Simulation summary

r2SCAN+rVV10 predicts that an isolated slab with 3 metal-atom layers built from bulk ferroelectric Pca21 ZrO$_2$ in the (111) orientation (polar axis c, with 4 × (O replaced by 2 F) on each face per 46 Å² cell) (remark: not checked against measurements; it may have no barrier to the lower form; only metastable) has an electron potential energy in vacuum outside the positive polar surface minus that outside the negative one of -0.51 eV and an ionization energy shift with respect to the bare film (referenced to the bulk band edge, average of both faces) of 2.22 eV. r2SCAN on r2SCAN+rVV10 geometries gives an isolated slab with 6 metal-atom layers built from bulk ferroelectric Pca21 HfO$_2$ in the (001) orientation (polar axis c, at +1.5% biaxial strain, with 1 × (OH⁻ added on the positive face and H⁺ added on the negative face) per 27 Å² cell) (remark: not checked against measurements; sensitive to the arrangement of H) an electron potential energy in vacuum outside the positive polar surface minus that outside the negative one of 0.29 eV. PBEsol on r2SCAN+rVV10 geometries predicts that a free-standing (011) film of 6 cation layers cut from polar orthorhombic (Pca21) Hf0.5Zr0.5O2 (polar axis c, Hf and Zr in alternate planes, with 3 H2O taken up on each face and 1 × (H⁺ taken off on the positive face and H⁺ added on the negative face) per 37 Å² cell) (remark: not checked against measurements; some molecules are loosely bound and turn easily; sensitive to the arrangement of H) has an electron potential energy in vacuum outside the positive polar surface minus that outside the negative one of -0.34 eV.